[HSE06 on r²SCAN geometries] low-density a-InGaZnO4 model with ρ = 5.53 g·cm⁻³, Ga atom (bonded to 5 O; to 4 O without the defect; 2.60 Å from the defect) at interstitial H (charge -1; as a hydroxyl; nearest metals Ga at 2.6 Å, Ga at 2.7 Å, Zn at 2.8 Å, In at 2.9 Å and In at 3.0 Å) (remark: such values missed their lab check; a learned potential made the glass; metals trap two of the electrons, and in HSE06 such forms are almost never as stable as charge +1; includes a lasting rearrangement of the glass): gallium-71 quadrupolar coupling C_Q = -17.8 MHz
[LAK on r²SCAN geometries] Ga2O3 in the amorphous phase, Ga atom (bonded to 4 O; 2.96 Å from the defect) at an O vacancy holding one H (charge +1; as H on metal; the missing O was bonded to 3 Ga; nearest metals Ga at 1.9 Å, Ga at 2.2 Å, Ga at 2.3 Å, Ga at 3.3 Å and Ga at 3.7 Å) (remark: such values missed their lab check; a learned potential made the glass; the sign means little, as η is near 1): gallium-71 quadrupolar coupling C_Q = -17.3 MHz
[r²SCAN with semicore states] amorphous In-Ga-Zn oxide (In:Ga:Zn = 1:1:2), Ga atom (bonded to 4 O at 1.80 to 1.89 Å), defect-free, quenched sample 2 (remark: such values missed their lab check; a learned potential made the glass): gallium-71 quadrupolar coupling C_Q = -14.8 MHz
[r2SCAN] a-InGaO (In:Ga = 1:5), Ga atom (bonded to 4 O; to 5 O without the defect; 2.22 Å from the defect) at an O vacancy holding two H (charge +2; as one H on metal and a hydroxyl; the missing O was bonded to 3 Ga; nearest metals Ga at 2.0 Å, Ga at 2.2 Å, Ga at 2.6 Å, Ga at 3.2 Å and Ga at 3.4 Å) (remark: such values missed their lab check; a learned potential made the glass): gallium-71 quadrupolar coupling C_Q = -22.8 MHz, ηQ = 0.22
[LAK on r²SCAN geometries] amorphous InGaZnO_x (In/Ga/Zn molar ratio 2/1/1), Ga atom (bonded to 4 O and 1 H; to 4 O without the defect; 1.83 Å from the defect) at interstitial H (charge -1; as H on metal; nearest metals Zn at 1.6 Å, Ga at 1.8 Å, In at 3.0 Å, In at 3.2 Å and Zn at 3.3 Å) (remark: such values missed their lab check; a learned potential made the glass; usually not the lowest form at this charge): gallium-71 quadrupolar coupling C_Q = 24.3 MHz
[HSE06 on r²SCAN geometries] amorphous InGaZnO_x (In/Ga/Zn molar ratio 2/3/1), Ga atom (neighbours O at 1.80, 1.83 and 1.86 Å; H at 1.65 Å; nearest metal Ga at 2.89 Å; 1.61 Å from the defect) at an O vacancy holding one H (charge -1; as H on metal; the missing O was bonded to 1 In and 2 Ga; nearest metals Ga at 1.6 Å, Ga at 2.2 Å, In at 2.5 Å, Ga at 2.7 Å and Ga at 3.5 Å) (remark: such values missed their lab check; a learned potential made the glass; it may ionize in a larger cell; metals trap two of the electrons, and in HSE06 such forms are almost never as stable as charge +1): gallium-71 quadrupolar coupling C_Q = 15.2 MHz, ηQ = 0.43
[LAK on r²SCAN geometries] amorphous InGaZnO_x (In/Ga/Zn molar ratio 1/2/1), Ga atom (bonded to 4 O; 3.89 Å from the defect) at an O vacancy holding one H (charge +1; as H on metal; the missing O was bonded to 1 In, 2 Ga and 1 Zn; nearest metals Ga at 1.8 Å, Ga at 2.1 Å, In at 2.2 Å, Zn at 2.4 Å and Zn at 3.6 Å) (remark: such values missed their lab check; a learned potential made the glass; the sign means little, as η is near 1): gallium-71 quadrupolar coupling C_Q = -8.9 MHz
[LAK on r²SCAN geometries] amorphous InGaZnO_x (In/Ga/Zn molar ratio 4/1/1), Ga atom (bonded to 4 O; to 5 O without the defect; 2.95 Å from the defect) at an O vacancy holding one H (charge -1; as H on metal; the missing O was bonded to 1 In and 2 Ga; nearest metals Zn at 1.7 Å, In at 1.8 Å, In at 2.3 Å, In at 2.4 Å and Ga at 3.5 Å) (remark: such values missed their lab check; a learned potential made the glass; metals trap two of the electrons, and in HSE06 such forms are almost never as stable as charge +1): gallium-71 quadrupolar coupling C_Q = 22.8 MHz